First-principles data

* reaction Ru(tmm)(CO)3* + O* → Ru(CO)3* + CH2C(CH2)CH2O* on Ru(0001) precovered with 5.0 O per nm², 1.59 nm² cell, tmm: trimethylenemethane: harmonic transition-state theory on r2SCAN+rVV10//rev-vdW-DF2 (remark: the same calculation in rev-vdW-DF2 missed its lab check on clean surfaces' barriers; the barrier may be too low, as DFT didn't follow the whole path; DFT didn't follow the whole path; the saddle is mainly another motion than the bond's breaking; may be too fast, as any rise to the separated fragments isn't counted) log10 of the forward rate constant in s⁻¹ (200 °C, per site at unit coverages) -2.4, log10 of the forward rate constant in s⁻¹ (300 °C, per site at unit coverages) 0.2, log10 of the forward rate constant in s⁻¹ (400 °C, per site at unit coverages) 2.0
* C2H2* → CHC* + H* on Rh(111): harmonic transition-state theory on r2SCAN+rVV10//rev-vdW-DF2 (remark: the same calculation in rev-vdW-DF2 missed its lab check on barriers; the slab's lower magnetic state isn't used) log10 of the forward rate constant in s⁻¹ (200 °C) 5.1, log10 of the forward rate constant in s⁻¹ (300 °C) 6.6, log10 of the forward rate constant in s⁻¹ (400 °C) 7.7, log10 of the backward rate constant in s⁻¹ (300 °C, per site at unit coverages) 6.8, log10 of the reaction probability per collision from the gas (300 °C) 0.0
* the reaction AlH2(N(CH3)3)* → AlH(N(CH3)3)* + H* on Al/Sc-terminated Al3Sc(111): harmonic transition-state theory on r2SCAN+rVV10//rev-vdW-DF2 (remark: the same calculation in rev-vdW-DF2 missed its lab check on barriers) log10 of the forward rate constant in s⁻¹ (200 °C) 9.9, log10 of the forward rate constant in s⁻¹ (300 °C) 10.5, log10 of the forward rate constant in s⁻¹ (400 °C) 10.8, log10 of the backward rate constant in s⁻¹ (300 °C, per site at unit coverages) 9.5
* bond scission of adsorbed SiH3SiH2 that gives SiH3* and SiH2* on Si-terminated WSi2(112) with the tetragonal crystal structure: harmonic transition-state theory on r2SCAN+rVV10//rev-vdW-DF2 (remark: the same calculation in rev-vdW-DF2 missed its lab check on barriers; no saddle, as the path falls straight to the products) log10 of the forward rate constant in s⁻¹ (200 °C) 7.5, log10 of the forward rate constant in s⁻¹ (300 °C) 8.3, log10 of the forward rate constant in s⁻¹ (400 °C) 8.9, log10 of the backward rate constant in s⁻¹ (300 °C, per site at unit coverages) 2.7
* the reaction Ta(CH3O)* → Ta* + CH3O* on N-terminated ε-TaN(10-11): harmonic transition-state theory on rev-vdW-DF2 (remark: this method missed its lab check on barriers) log10 of the forward rate constant in s⁻¹ (200 °C) -1.1, log10 of the forward rate constant in s⁻¹ (300 °C) 1.1, log10 of the forward rate constant in s⁻¹ (400 °C) 2.7, log10 of the backward rate constant in s⁻¹ (300 °C, per site at unit coverages) 6.7
* reaction Ru(acac)2(CO)2* → Ru(acac)2(CO)* + CO* on Ru/Si-terminated CsCl-type RuSi(110), acac: acetylacetonate: harmonic transition-state theory on r2SCAN+rVV10//rev-vdW-DF2 (remark: the same calculation in rev-vdW-DF2 missed its lab check on barriers) log10 of the forward rate constant in s⁻¹ (200 °C) 10.1, log10 of the forward rate constant in s⁻¹ (300 °C) 10.5, log10 of the forward rate constant in s⁻¹ (400 °C) 10.8, log10 of the backward rate constant in s⁻¹ (300 °C, per site at unit coverages) -3.6, log10 of the reaction probability per collision from the gas (300 °C) -0.3
* loss of one H atom from adsorbed CH3NCH to the surface, forming CH2NCH* and H*, on Si-terminated NiSi2(111): harmonic transition-state theory on optB88-vdW//rev-vdW-DF2 (remark: the same calculation in rev-vdW-DF2 missed its lab check on barriers) log10 of the forward rate constant in s⁻¹ (200 °C) 2.1, log10 of the forward rate constant in s⁻¹ (300 °C) 3.8, log10 of the forward rate constant in s⁻¹ (400 °C) 5.1
* reaction Si2* → 2 Si* on Si-terminated MnP-type RhSi(011) (axes b < a < c): harmonic transition-state theory on rev-vdW-DF2 (remark: this method missed its lab check on barriers) log10 of the forward rate constant in s⁻¹ (200 °C) 11.8, log10 of the forward rate constant in s⁻¹ (300 °C) 12.0, log10 of the forward rate constant in s⁻¹ (400 °C) 12.1, log10 of the backward rate constant in s⁻¹ (300 °C, per site at unit coverages) 8.0
* SiH2I2* → SiH2I* + I* on Cu(111): harmonic transition-state theory on r2SCAN+rVV10//rev-vdW-DF2 (remark: the same calculation in rev-vdW-DF2 missed its lab check on barriers; an adsorbate has partly split; it probably has a faster way to split) log10 of the forward rate constant in s⁻¹ (200 °C) 11.9, log10 of the forward rate constant in s⁻¹ (300 °C) 12.0, log10 of the forward rate constant in s⁻¹ (400 °C) 12.0
* bond scission in MoO2* giving MoO* + O* on Si-terminated tetragonal MoSi2(112) after adsorption of an additional 16.9 Si atoms nm⁻², cell cross-section 1.24 nm^2: harmonic transition-state theory on r2SCAN+rVV10//rev-vdW-DF2 (remark: the same calculation in rev-vdW-DF2 missed its lab check on clean surfaces' barriers; the surface itself rearranges; the layer rearranges into a lower form than its reference; the layer has a lower arrangement that the search missed; the barrier may be far too high, as the path may not begin at the reactant's lowest pose; counts from the reactant's rearranged layer; no saddle was found on the path) log10 of the forward rate constant in s⁻¹ (200 °C) -1.2, log10 of the forward rate constant in s⁻¹ (300 °C) 1.3, log10 of the forward rate constant in s⁻¹ (400 °C) 3.1, log10 of the backward rate constant in s⁻¹ (300 °C, per site at unit coverages) 0.0
* the reaction MoH(CO)3* → Mo(CO)3* + H* on Mo(110): harmonic transition-state theory on r2SCAN+rVV10//rev-vdW-DF2 (remark: the same calculation in rev-vdW-DF2 missed its lab check on barriers) log10 of the forward rate constant in s⁻¹ (200 °C) 10.3, log10 of the forward rate constant in s⁻¹ (300 °C) 10.9, log10 of the forward rate constant in s⁻¹ (400 °C) 11.2, log10 of the backward rate constant in s⁻¹ (300 °C, per site at unit coverages) 6.3
* the reaction AlI2* → AlI* + I* on Al-terminated γ-TiAl(110): harmonic transition-state theory on rev-vdW-DF2 (remark: this method missed its lab check on barriers) log10 of the forward rate constant in s⁻¹ (200 °C) 10.1, log10 of the forward rate constant in s⁻¹ (300 °C) 10.5, log10 of the forward rate constant in s⁻¹ (400 °C) 10.8, log10 of the backward rate constant in s⁻¹ (300 °C, per site at unit coverages) 11.8
* surface reaction CH3CH(CH)NC(CH3)NCH(CH2)CH3* + O* ⟶ CH3CH(CH)NC(CH3)NCH(CH)CH3* + OH* on the Co(0001) slab: harmonic transition-state theory on r2SCAN+rVV10//rev-vdW-DF2 (remark: the same calculation in rev-vdW-DF2 missed its lab check on barriers; its magnetic state may differ from rev-vdW-DF2's; the barrier may be far too high, as the path may not begin at the reactant's lowest pose) log10 of the forward rate constant in s⁻¹ (200 °C, per site at unit coverages) 5.3, log10 of the forward rate constant in s⁻¹ (300 °C, per site at unit coverages) 6.7, log10 of the forward rate constant in s⁻¹ (400 °C, per site at unit coverages) 7.8, log10 of the backward rate constant in s⁻¹ (300 °C, per site at unit coverages) 3.4
* the reaction AlHF2* → AlF2* + H* on Al-terminated Al3Ta(110): harmonic transition-state theory on r2SCAN+rVV10//rev-vdW-DF2 (remark: the same calculation in rev-vdW-DF2 missed its lab check on barriers) log10 of the forward rate constant in s⁻¹ (200 °C) 5.3, log10 of the forward rate constant in s⁻¹ (300 °C) 6.8, log10 of the forward rate constant in s⁻¹ (400 °C) 7.9, log10 of the reaction probability per collision from the gas (300 °C) 0.0
* reaction Ir(MeCp)(chd)* → Ir(cyclo[CH2CHCHCHCHCH])(MeCp)* + H* on Ir(111), chd: 1,3-cyclohexadiene: harmonic transition-state theory on RPBE//rev-vdW-DF2 (remark: the reactant is unbound in this method, so this means little) log10 of the forward rate constant in s⁻¹ (200 °C) 13.0, log10 of the forward rate constant in s⁻¹ (300 °C) 13.1, log10 of the forward rate constant in s⁻¹ (400 °C) 13.1
* SiHCl3* → SiHCl2* + Cl* on Ni(111): harmonic transition-state theory on rev-vdW-DF2 (remark: this method missed its lab check on barriers; it probably has a faster way to split; the saddle is mainly another motion than the bond's breaking) log10 of the forward rate constant in s⁻¹ (200 °C) 9.2, log10 of the forward rate constant in s⁻¹ (300 °C) 9.7, log10 of the forward rate constant in s⁻¹ (400 °C) 10.1, log10 of the backward rate constant in s⁻¹ (300 °C, per site at unit coverages) -3.0, log10 of the reaction probability per collision from the gas (300 °C) -2.8
* Al(N(CH3)2)3Cl* → Al(N(CH3)2)2Cl* + N(CH3)2* on the Al-terminated RuAl(100) surface: harmonic transition-state theory on optB88-vdW//rev-vdW-DF2 (remark: the same calculation in rev-vdW-DF2 missed its lab check on barriers) log10 of the forward rate constant in s⁻¹ (200 °C) 6.7, log10 of the forward rate constant in s⁻¹ (300 °C) 7.8, log10 of the forward rate constant in s⁻¹ (400 °C) 8.5, log10 of the backward rate constant in s⁻¹ (300 °C, per site at unit coverages) 6.2
* the reaction Mo((CH3)3CN)(N(CH3)2)2* → Mo((CH3)3CN)(N(CH3)2)* + N(CH3)2* on Si-terminated Mo3Si(110): harmonic transition-state theory on RPBE//rev-vdW-DF2 log10 of the forward rate constant in s⁻¹ (200 °C) 7.3, log10 of the forward rate constant in s⁻¹ (300 °C) 8.3, log10 of the forward rate constant in s⁻¹ (400 °C) 9.0, log10 of the backward rate constant in s⁻¹ (300 °C, per site at unit coverages) 2.9
* elementary step cyclo[CH2CH2CH2CHCH]* → cyclo[CH2CH2CHCHCH]* + H* on the Ni/Si-terminated NiSi(111) surface: harmonic transition-state theory on r2SCAN+rVV10//rev-vdW-DF2 (remark: the same calculation in rev-vdW-DF2 missed its lab check on barriers) log10 of the forward rate constant in s⁻¹ (200 °C) 1.9, log10 of the forward rate constant in s⁻¹ (300 °C) 3.9, log10 of the forward rate constant in s⁻¹ (400 °C) 5.4, log10 of the backward rate constant in s⁻¹ (300 °C, per site at unit coverages) -3.4, log10 of the reaction probability per collision from the gas (300 °C) 0.0
* the reaction MoNF2* → MoF2* + N* on Mo/N-terminated β-Mo2N(001): harmonic transition-state theory on RPBE//rev-vdW-DF2 (remark: the saddle has no imaginary mode on a rigid slab; the barrier may be too low, as DFT didn't follow the whole path) log10 of the forward rate constant in s⁻¹ (200 °C) -0.4, log10 of the forward rate constant in s⁻¹ (300 °C) 2.0, log10 of the forward rate constant in s⁻¹ (400 °C) 3.7, log10 of the backward rate constant in s⁻¹ (300 °C, per site at unit coverages) 3.3
* decomposition of adsorbed Al(CH3)2ClF to adsorbed Al(CH3)ClF and adsorbed CH3 on Al/Rh-terminated RhAl(110): harmonic transition-state theory on RPBE//rev-vdW-DF2 (remark: an earlier saddle may be higher) log10 of the forward rate constant in s⁻¹ (200 °C) 7.1, log10 of the forward rate constant in s⁻¹ (300 °C) 7.8, log10 of the forward rate constant in s⁻¹ (400 °C) 8.4, log10 of the backward rate constant in s⁻¹ (300 °C, per site at unit coverages) 6.0
* reaction TaH2(Cp)* → TaH2* + (Cp)* on Si-terminated TaSi2(10-12): harmonic transition-state theory on r2SCAN+rVV10//rev-vdW-DF2 (remark: the same calculation in rev-vdW-DF2 missed its lab check on barriers; the surface itself rearranges; the path may rise further; the barrier may be far too high, as the path may not begin at the reactant's lowest pose; only an estimate, as no saddle converged) log10 of the forward rate constant in s⁻¹ (200 °C) -16.0, log10 of the forward rate constant in s⁻¹ (300 °C) -10.8, log10 of the forward rate constant in s⁻¹ (400 °C) -7.2, log10 of the backward rate constant in s⁻¹ (300 °C, per site at unit coverages) 6.6
* reaction Co(tmeda)Cl2* + Si* → Co(tmeda)Cl* + SiCl* on Co/Si-terminated CoSi(100), tmeda: tetramethylethylenediamine: harmonic transition-state theory on rev-vdW-DF2 (remark: this method missed its lab check on barriers) log10 of the forward rate constant in s⁻¹ (200 °C, per site at unit coverages) 8.8, log10 of the forward rate constant in s⁻¹ (300 °C, per site at unit coverages) 9.5, log10 of the forward rate constant in s⁻¹ (400 °C, per site at unit coverages) 10.0, log10 of the backward rate constant in s⁻¹ (300 °C, per site at unit coverages) 10.9
* reaction NbH3(Cp)* → NbH3* + (Cp)* on Si-terminated NbSi2(10-12): harmonic transition-state theory on r2SCAN+rVV10//rev-vdW-DF2 (remark: the same calculation in rev-vdW-DF2 missed its lab check on barriers; the surface itself rearranges; only an estimate, as no saddle converged) log10 of the forward rate constant in s⁻¹ (200 °C) -20.1, log10 of the forward rate constant in s⁻¹ (300 °C) -14.2, log10 of the forward rate constant in s⁻¹ (400 °C) -10.1, log10 of the backward rate constant in s⁻¹ (300 °C, per site at unit coverages) -0.2